r²SCAN gives Ni₃Co₅ in #224 a heat of formation of 0.04 eV/atom.
r2SCAN+rVV10 gives MoMnSb2 in P3m1 a cell volume per atom of 22.4 A^3/atom.
r²SCAN gives CaSr₂H₆ in #14 a density ρ of 2.96 g/cm^3 and an energy of cohesion of 2.84 eV/atom.
BEEF-vdW predicts that CaIrGe2 in Cmcm has a heat of formation of -0.53 eV/atom.
r²SCAN gives Nb₂MnN₃ in #63 a cell volume per atom of 10.4 A^3/atom.
r²SCAN gives RuMnCa₂O₆ in #14 a calculated E_gap of 0.00 eV.
r2SCAN+U+rVV10 predicts that Sn₂MgO₅ in #9 (spin-restricted) has a density ρ of 6.01 g/cm^3.
r2SCAN+rVV10 gives Ag₄K₂Te₂Se in #12 a compression modulus of 32 GPa.
r2SCAN+rVV10 predicts that K₂NiC₂₅NPF₁₀ in #1 (remark: the magnetic order is undecided) has a magnetic moment per atom of 0.06 μB per atom.
HSE06 fit to orders gives NaNiPO₄ (sodium nickel orthophosphate) in #43 (transition: Néel) a Curie–Weiss temperature Θ_CW from a spin-model fit to HSE06 energies of magnetic orders of -45 K.
r²SCAN gives ZrAgNS in #31 a magnetic moment per atom of 0.00 μB per atom.
r²SCAN gives Ga2RuO5 in R-3m (remark: the magnetic order is undecided) a largest atom-resolved magnetic moment of 1.11 μ_B, a spontaneous magnetization of 0.00 T and a magnitude of the spin polarization at the Fermi level of 0.00 %.